DFT results

SiO2 on fully relaxed (001) Si0.75Ge0.25, Ge dangling bond (backed by two Si and one Ge) (charge 0; spin moment 1 μB; 1.4 Å into the Si0.75Ge0.25 from the interface; nearest its centre are Ge at 0.0 Å, Si at 2.4 Å and Si at 2.4 Å) in a stack / PBEsol on HSE06 geometries (remark: atoms' shifts narrowly missed their lab check; one small model of the interface; the alloy is an ordered stand-in) / defect-induced Si 2p BE shift without final-state effects (mean of 2 atoms 3.9 Å from the defect center): 0.01 eV / defect-induced Si 2p BE shift without final-state effects (mean of 2 atoms 4.0 Å from the defect center): 0.00 eV / initial-state Ge 2p XPS shift produced by the defect at a single atomic site 4.0 Å from its center: 0.00 eV
zinc-blende GaP [F-43m], O on P's site next to Te on P's site, charge +1, spin 1/2, about C1 symmetry, nucleus: P with 4 Ga at 2.34 to 2.36 Å, 2.36 Å from the atom with the most spin / DFT-HSE06 (remark: this charge is never the stable one; the isotropic part lacks core polarization) / isotropic ³¹P hyperfine coupling constant: 76.6 MHz / anisotropic part of the ³¹P hyperfine tensor, (A∥ − a_iso)/2: 13.2 MHz